HfSeTe (space group C2/m), -1.5% uniaxial strain along [010], other dimensions held by PBE+D3(BJ) → total DOS at the Fermi energy 0.165 states/eV per atom, energy difference ΔE with respect to the unstrained lattice 1.673 meV per atom, σ_uniaxial (tensile > 0) -1.298 GPa
tricobalt tellurate (space group No. 2) by PBE+U → net magnetization 0.00 μB/atom
ordered Cd₀.₅Zn₀.₅Cl₂, 2D sheet by PBEsol → IP 7.75 eV
CaF2-type nickel disilicide, (001) in-plane biaxial strain of +2% by PW91 → density of states within about 0.2 eV of the Fermi energy 0.294 states/eV per atom, average v_F 6.727 10⁵ m/s
ZrFe₂BaO₆ (space group No. 123) by PBEsol (remark: doubtful) → V/N 10.7 Å³/atom
ZnLi₂O₂ (space group No. 164) by rigid-ion Morse (force field) → V/N 8.5 Å³/atom
MgLa₄OS₆ (space group No. 186), uniaxial strain ε = +3% along [0001] by PBE → a 9.482 Å, cell length c 7.047 Å, crystal density 4.771 g/cm^3, avg. NN distance r_NN 2.567 Å, d_min(S–first shell) 2.570 Å, longest S–X distance (X = first-shell neighbor) 3.044 Å
WNbO₄ (space group No. 65), uniaxial strain ε = +1.6% along [010] by PET-OMAD-S (machine-learned potential) → energy difference ΔE with respect to the unstrained lattice 4.778 meV per atom, σ_uniaxial (tensile > 0) 8.373 GPa
SrCaTi2O6 (space group Cmmm) by PBE → V/N 11.9 Å³/atom
ordered SrI₀.₂₅Br₁.₇₅ (space group No. 8) by PBEsol → ΔE_f -2.21 eV per atom
mu-Co₆Nb₇ by PBEsol → density of states within about 0.4 eV of the Fermi energy 1.064 states/eV per atom
VCr₂As₂I₂ (space group No. 12), (001) in-plane biaxial strain of +1% by SevenNet-0 (machine-learned potential) → energy difference ΔE with respect to the unstrained lattice 1.101 meV per atom, mean in-plane stress σ_∥ (positive = tensile) 0.760 GPa